Calculated properties

Task: estimate the r²SCAN+rVV10 with HSE06 band edges result for Er$_{\mathrm{Sb}}$ in orthorhombic Sb$_{2}$Se$_{3}$ in Pnma (at the 4c position, 6 × Se at ⟨d⟩ = 2.95 Å, Δμ = 0 for every species exchanged, relative to its elemental phase) (remark: the guest's 4f shell is frozen; not checked against measurements).
Answer: formation energy with the Fermi level at midgap -4.33 eV and energetically most favorable charge state, Fermi level halfway between VBM and CBM 0.00 e

Q: What does ωB97M(2)//PBE0-D3(BJ) give for the gas-phase reaction GaMe2(dmp) → GaMe2 + dmp (dmp: 3-dimethylaminopropyl) (remark: not checked against measurements)?
A: The DH_298 (bond dissociation enthalpy) is 387.4 kJ mol⁻¹.

Task: estimate the r²SCAN+rVV10 result for a pseudomorphic Pd film on V(110) (3-monolayer film) (remark: the slab's magnetism may be an artefact).
Answer: Φ 5.30 eV, d$_{min}$ between first-ML atoms and substrate V 2.59 Å, first-layer Bader charge per atom -0.38 e, magnitude of the Hirshfeld spin population N↑ − N↓ per atom in the top layer 0.00 μB and d-band center of the top layer relative to the Fermi level -1.94 eV

Task: estimate the HISS result for interstitial Ti in monoclinic HfO2 in P21/c (net spin 1 μB at charge +1 and 0 μB at charge 0) (remark: the spin is unsure; such values missed their lab check).
Answer: Franck–Condon relaxation energy in charge state +1 after a vertical transition from charge state 0 0.97 eV, Huang–Rhys factor in charge state +1, starting from the geometry of charge state 0 29, effective phonon energy ħΩ in charge state +1, along the +1/0 configuration coordinate 27 meV, Franck–Condon relaxation energy in charge state 0 after a vertical transition from charge state +1 0.82 eV, Huang–Rhys factor in charge state 0, starting from the geometry of charge state +1 24 and effective phonon energy ħΩ in charge state 0, along the +1/0 configuration coordinate 26 meV

Task: estimate the PBE0-D3(BJ)//ωB97X-D3(BJ) result for the gas-phase dissociative ionization e⁻ + HfI(NMe2)2 → Hf(NMe2)2⁺ + I + 2 e⁻ (remark: not checked against measurements).
Answer: minimum energy thermochemically required for the reaction at 0 K 9.50 eV

Q: What does HSE06 give for interstitial O in amorphous In-Ga-Zn-O with an In:Ga:Zn atomic ratio of 1:3:6 (at a site where it rests at charge 0 as a peroxide ion, with O bonded to Ga at 1.92 Å, Zn at 2.23 Å, and O bonded to Ga at 1.92 Å, Ga at 1.94 Å, Fermi level at the conduction band minimum, against ½O2) (remark: a learned potential made the glass; not checked against measurements, and a related check on crystals missed; a single hole may be bound too weakly; one site in one model; a lower form of another sort isn't counted)?
A: The formation energy at charge -1 is 0.43 eV.

Q: What does ωB97M-V//ωB97X-D3(BJ) give for gaseous Y(NH2)2 (name: diamidoyttrium)?
A: The weight of Y-centered 5s orbitals in the vertical-ionization hole orbital is 69 %, the weight of Y-centered 4d orbitals in the vertical-ionization hole orbital is 14 %, the vacated-MO fraction outside the free atoms' occupied AO shells (vertical ionization) is 14 % and the rms radius of the hole orbital for vertical ionization is 2.1 Å.

Task: estimate the ωB97M(2) with measured sublimation enthalpies and rev-vdW-DF2's formation energy of the solid result for the reaction Ti(N(CH3)2)2Cl2(g) + 5/4 Al(CH3)3(g) → TiAl(s) + 1/4 Al(CH3)Cl2(g) + 2 CH3NCH2(g) + 3/2 CH3Cl(g) + 2 CH4(g) (remark: the same calculation in ωB97M-V missed its lab check).
Answer: enthalpy of reaction at 298 K 3.43 eV

Task: estimate the PBE0-D3(BJ)//ωB97X-D3(BJ) result for the reaction B(CF$_{3}$)$_{3}$(g) → B(CF$_{3}$)$_{2}$(g) + CF$_{3}$(g) (remark: not checked against measurements).
Answer: bond dissociation energy at 0 K 4.11 eV

Task: estimate the B2GP-PLYP-D3(BJ)//ωB97X-D3(BJ) result for the gas-phase DEA channel Ru(CO)$_{4}$(PF$_{3}$) + e⁻ → Ru(CO)$_{4}$ + PF$_{3}$⁻ (remark: not checked against measurements).
Answer: minimum energy thermochemically required for the reaction at 0 K 1.92 eV

Task: estimate the r2SCAN result for an In atom (neighbours O at 2.04, 2.08, 2.08 and 2.09 Å; nearest metal In at 3.12 Å; 2.55 Å from the defect) at interstitial H (charge +1; as a hydroxyl; nearest metals Zn at 2.4 Å, In at 2.6 Å, Ga at 2.6 Å, In at 2.8 Å and In at 2.9 Å) in a-InGaZnO$_{4}$ (cooling rate 270 K/ps) (remark: such values missed their lab check, which had only other elements; a learned potential made the glass).
Answer: ¹¹⁵In quadrupolar coupling constant C_Q -252 MHz and η (EFG) 0.50

Task: estimate the r²SCAN+rVV10 result for polar orthorhombic (Pca21) HfO2 with Co on 3.12% of the cation sites and compensating vacancies on 1.56% of the O sites (stress-free, one quasi-random Hf31CoO63 cell, uniform polarization reversal through the tetragonal structure).
Answer: cell volume per cation at the saddle point 33.10 Å³ and calculated band-gap energy (at the transition state) 2.33 eV

Task: estimate the TASK on r²SCAN+rVV10 geometries result for 2H-MoSe$_{2}$:P (P63/mmc, 6.25% Se-site substitution, [P] = 2.0×10²¹ cm⁻³) (bulk layered structure, periodically repeated neutral impurities, r2SCAN+rVV10 lattice of the pure host, spin-orbit coupling not included) (remark: not checked against measurements).
Answer: calculated host E$_{g}$ without dopants 1.223 eV

Q: What does CCSD(T)//ωB97X-D3(BJ) give for the N⁺ + CCl⁻ ion-pair channel of gas-phase ClCN under electron impact (parent molecule: cyanogen chloride) (remark: not checked against measurements)?
A: The minimum energy thermochemically required for the reaction at 0 K is 21.12 eV.

Q: What does PBEsol ΔSCF on r²SCAN+rVV10 geometries give for an F atom (in a molecule with no bond to the surface; bonded to C; one of 6 alike) of intact adsorbed hexafluoroacetylacetone (enol) on α-cristobalite SiO2(101) with 4.9 single silanols per nm² (coverage 0.61 per nm²) (remark: its lab check passed, but had no case like this)?
A: The binding energy E$_{b}$ of the fluorine 1s level with respect to the vacuum level of the surface without adsorbates (calibrated to one measured line) is 694.42 eV.

Q: What does r²SCAN+rVV10 give for the reaction Zr(OCH3)3* + F* → Zr vacancy + ZrF(OCH3)3(g) at a top Zr atom (originally bonded to 6 F) on (100) surface of β-ZrF$_{4}$ (surface unit cell of 1.54 nm²) (remark: not checked against measurements; a state may be metastable)?
A: The desorption energy of the etching product is 4.10 eV.

Q: What does harmonic transition-state theory on rev-vdW-DF2 give for CH$_{3}$C(CH$_{3}$)OH* → CH$_{3}$C(CH$_{3}$)O* + H* on W(110) (remark: this method missed its lab check on barriers)?
A: The lg(k$_{fwd}$/s⁻¹) at 200 °C is 8.7, the lg(k$_{fwd}$/s⁻¹) at 300 °C is 9.5, the lg(k$_{fwd}$/s⁻¹) at 400 °C is 10.0 and the log10 of the reverse rate constant in s⁻¹ at 300 °C, per site at unit coverages is -3.4.

Q: What does ωB97M-V/SMD//B3LYP-D4 with 12 explicit outer waters give for the neutral complex [Ti(C$_{2}$H$_{3}$O$_{2}$)(OH)$_{3}$(H$_{2}$O)] in water (octahedral, singlet, ligand bound by 2 carboxyl O; ligand, in any protonation state: acetate)?
A: The total IAO charge of the explicit outer hydration shell is 0.14 e.

Task: estimate the RPBE//rev-vdW-DF2 result for MoCp(CO)2(NO) adsorbed on Mo(110) precovered with 9.1 NH per nm² (1.75 nm² surface supercell) (remark: the same calculation in rev-vdW-DF2 missed its lab check on clean surfaces; an adsorbed state may be short-lived; it may split as it lands).
Answer: change in adsorption energy relative to the clean surface (positive = weaker binding) 1.34 eV

Q: What does transition-state theory on rev-vdW-DF2//r²SCAN+rVV10 give for the reaction O-H* + Hf(NMe2)4 → O-Hf(NMe2)3* + HNMe2 (Hf(NMe2)4 = tetrakis(dimethylamido)hafnium) at a full inhibitor layer of bis(dimethylamino)dimethylsilane (bound by SiMe2(NMe2)2 + H* → SiC4H12N* + C2H7N; 1.4 per nm²), less one molecule per cell, on Cu native-oxide surrogate, Cu$_{2}$O(100) with 5.6 bridging OH per square nanometer (supercell area 1.43 nm², p$_{gas}$ = 10 Pa) (remark: not checked against measurements; an unconfirmed saddle; the separated products may be too high; with estimated vibrations)?
A: The log10 of net reaction events per site per second at 150 °C, disregarding competing reactions is 4.1, the log10 of net reaction events per site per second at 250 °C, disregarding competing reactions is 3.8 and the log10 of net reaction events per site per second at 350 °C, disregarding competing reactions is 2.6.

Q: What does r²SCAN on r²SCAN+rVV10 geometries give for a Cl atom (bonded to 2 In of the surface) of the adsorbed product of the step HfCl4 → HfCl3* + Cl* on pristine bixbyite-type In$_{2}$O$_{3}$(111) (adsorption density 0.56 nm⁻²) (remark: the product may have lower forms)?
A: The Q$_{Bader}$ of Cl (ground state) is -0.64 e, the Bader charge of Cl with the core hole (hole charge included) is 0.04 e and the Bader electrons gained by the adsorbate upon core-hole creation (overestimates the charge transfer) is 0.27.

Q: What does PBE0-D3(BJ)/SMD//B3LYP-D4 give for aqueous Si–O bond cleavage by H2O, assisted by NH$_{3}$, in the low-k organosilicate model cluster Si(CH$_{3}$)(OH)$_{2}$-OSiH$_{3}$ (microsolvated by 3 extra waters, 1 mol/L etchant, associative route) (remark: this method missed its lab check)?
A: The largest free energy barrier at 25 °C measured from the reactants or any preceding minimum is 67.1 kJ mol⁻¹ and the log10(k$_{Eyring}$/s⁻¹) per bond at 25 °C with 1 mol/L etchant is 1.0.

Task: estimate the PBEsol result for the Σ11 (110) twist grain boundary in fcc Cu (remark: not checked against measurements).
Answer: interfacial work of separation 3.01 J/m²

Task: estimate the ωB97X-D3(BJ) result for gaseous Ga(dmae) (name: (2-dimethylaminoethoxo)gallium).
Answer: d(Ga–O) 1.862 Å, d(Ga–N) 2.373 Å and N–Ga–O angle 79 °

Q: What does PW6B95-D3(BJ)//ωB97X-D3(BJ) give for the gas-phase ligand exchange Pt(acac)2 + AlCl3 → Pt(acac)Cl + Al(acac)Cl2 (acac: acetylacetonate) (remark: not checked against measurements)?
A: The enthalpy change of the reaction at 298 K is -28.0 kJ mol⁻¹.

Q: What does r²SCAN on r²SCAN+rVV10 geometries give for a C atom (bonded to H and 2 N; C-N 1.32 to 1.34 Å) of intact adsorbed 1,2,4-triazole on bare, unpassivated (100) TiN (adsorption density 0.86 nm⁻²)?
A: The Q$_{Bader}$ of C (ground state) is 1.08 e.

Task: estimate the r2SCAN result for Re on Ge's site in GeSi3 in P-4m2 (an ordered alloy).
Answer: nearest-neighbor Re-Si distance (charge state 0) 2.37 Å and rhenium displacement from the lattice site in the 0 charge state 0.02 Å

Task: estimate the RPBE on rescaled r²SCAN geometries result for H trapped at a vacancy of Ti in TiSi2 in Cmcm (H next to 2 Si and 2 Ti) (remark: not checked against measurements).
Answer: binding energy E$_{b}$ between the vacancy and the H interstitial (zero-point vibrations omitted, positive if binding is favourable) 0.32 eV and trapping energy of interstitial hydrogen at the vacancy (positive if trapping is favourable, including r2SCAN zero-point energy) 0.35 eV

Q: What does r2SCAN give for Si$_{3}$Ge (P-4m2) doped with phosphorus to 1.5×10²¹ atoms/cm³ (occupying 4.17% of the Si sites) (ordered alloy, periodic array of neutral dopants, site beside 4 Si, at the undoped r2SCAN lattice, site symmetry -42m) (remark: the same calculation in HSE06 missed its lab check; another form is close in energy, and other methods may prefer it)?
A: The SOC-induced change in the optical effective mass (undoped host, rigid-band approximation, same electron concentration) is 0.0 %.

Task: estimate the ωB97X-D3(BJ) result for the gas-phase oxidative addition IrCl(CO)2 + SiH2Cl2 → Ir(SiH2Cl)Cl2(CO)2.
Answer: singlet TS entropy relative to isolated reactants (T = 298 K, p = 1 bar) -191.4 J/(mol K) and ΔZPE‡ (singlet, relative to separated reactants) 3.1 kJ mol⁻¹

Q: What does r2SCAN give for an In atom (bonded to 6 O; 3.52 Å from the defect) at an O vacancy holding one H (charge -1; as H on metal; the missing O was bonded to 1 In, 1 Ga and 1 Zn; nearest metals In at 2.0 Å, Zn at 2.1 Å, Ga at 2.6 Å, Ga at 3.2 Å and Zn at 3.5 Å) in amorphous In-Ga-Zn oxide (In:Ga:Zn = 1:2:1) (remark: such values missed their lab check, which had only other elements; a learned potential made the glass; metals trap two of the electrons, and in HSE06 such forms are almost never as stable as charge +1; includes a lasting rearrangement of the glass; the sign means little, as η is near 1)?
A: The ¹¹⁵In quadrupolar coupling constant C_Q is -141 MHz and the η (EFG) is 0.95.

Task: estimate the r²SCAN+rVV10 result for the reaction GeH3* + H* → GeH2* + H2(g) (elimination from an adsorbed fragment; the group's H leaves with the other site's H) at the two atoms of one dimer (Ge-GeH3 and Ge-H) on H-terminated Si(001)-(2×1) except at the reaction site (surface cell area 2.36 nm²) (remark: not checked against measurements; may be too high, as the path was followed without spin).
Answer: forward activation energy 2.19 eV